Simulation summary

Task: estimate the HSE06 hybrid DFT result for Cr$_{2}$Ti$_{6}$O$_{15}$ (P-1).
Answer: size of the largest magnetic moment inside any chromium atomic sphere 2.40 Bohr magnetons

Task: estimate the HSE06 hybrid DFT result for Ca$_{3}$Cu$_{3}$(AsO$_{4}$)$_{4}$ (C2).
Answer: size of the largest magnetic moment inside any copper atomic sphere 0.77 Bohr magnetons

Task: estimate the HSE06 hybrid DFT result for Na$_{6}$InCl$_{8}$ (Fm-3m).
Answer: size of the largest magnetic moment inside any indium atomic sphere 0.34 Bohr magnetons

Q: What does HSE06 hybrid DFT give for Cu$_{2}$OF$_{2}$ (Fddd)?
A: The size of the largest magnetic moment inside any copper atomic sphere is 0.76 Bohr magnetons and the size of the largest magnetic moment inside any fluorine atomic sphere is 0.11 Bohr magnetons.